Ca$_{2}$O$_{6}$RhV in P2$_{1}$/c, monoclinic; r2SCAN+U, of the electrons alone, at long wavelengths; Δn: 0.105; refractive index: 3.364
CdSi$_{7}$Sr$_{4}$ in P$\bar{6}$m2, hexagonal; r²SCAN; compression modulus: 56 GPa
Mo$_{2}$TaV in Fm$\bar{3}$m, cubic, spin-orbit: if heavy; Ziman's formula (on r2SCAN's electron-phonon coupling, with PBEsol's spin-orbit correction); phonon-limited TCR at 300 K (r2SCAN, including any SOC correction): 0.379 % per K
Bi$_{2}$CCa$_{6}$ in Fm$\bar{3}$m, cubic; r²SCAN; magnetization M: 0.00 μB/atom
Rh2MnAl in Fm-3m; r²SCAN; cell volume per atom: 13.6 Å^3/atom
Ba$_{2}$NbO$_{4}$ in P4/mmm, tetragonal; r²SCAN; ΔH$_{f}$: -3.02 eV atom⁻¹
O$_{6}$Sn$_{5}$ in P2$_{1}$/c, monoclinic, (110)-oriented surface; r2SCAN+rVV10; surface energy: 0.70 J/m^2
SiTc$_{2}$Ti in Fm$\bar{3}$m, cubic; r²SCAN; volumetric mass density: 8.22 g cm⁻³; signed distance to the hull of all other phases (positive above): 110 meV per atom; E$_{coh}$: 6.06 eV atom⁻¹; total DOS at the Fermi energy: 0.95 per eV per atom
NiSi$_{2}$Y in Cmcm, orthorhombic; r²SCAN; ΔH$_{f}$: -0.87 eV atom⁻¹
GaO$_{24}$P$_{8}$Rb$_{7}$ in P1, triclinic; r2SCAN+rVV10; compression modulus: 30 GPa
AlAs$_{4}$CuSi$_{2}$ in I$\bar{4}$, tetragonal, (211)-oriented surface; r²SCAN; surface energy: 0.86 J/m^2
Mg3B7 in P6/m; r²SCAN; ΔH$_{f}$: -0.07 eV atom⁻¹
nitrogen trifluoride (NF$_{3}$) in P6$_{3}$mc, hexagonal; HSE06+D3; theoretical band gap E$_{g}$: 9.29 eV
Ga$_{2}$O$_{7}$Si$_{2}$ in P2$_{1}$/c, monoclinic; r²SCAN; lattice contribution to the thermal conductivity at 300 K, maximized over direction (Boltzmann equation, r2SCAN functional): 11.45 W/mK
BeO$_{4}$SiZn in R3, rhombohedral; r²SCAN; signed distance to the hull of all other phases (positive above): 1 meV per atom
HoScZn in Pnma, orthorhombic, (112)-oriented surface; GGA-PBEsol; work function φ: 3.51 eV